Calculated properties

corundum (Al₂O₃), Rh incorporated on the Al sublattice (Rh(Al)), with 1 × 10²⁰ cm⁻³ of charge-neutral defects / r2SCAN + T-matrix and Boltzmann transport (remark: this method missed its lab check) / average phonon-defect relaxation rate 1/τ at 2 THz, force-constant change only: 0.19 ns⁻¹ / average phonon-defect relaxation rate 1/τ at 3 THz, force-constant change only: 1.0 ns⁻¹ / average phonon-defect relaxation rate 1/τ at 4 THz, force-constant change only: 3.2 ns⁻¹ / average phonon-defect relaxation rate 1/τ at 6 THz, force-constant change only: 16 ns⁻¹ / average phonon-defect relaxation rate 1/τ at 8 THz, force-constant change only: 32 ns⁻¹ / average phonon-defect relaxation rate 1/τ at 12 THz, force-constant change only: 75 ns⁻¹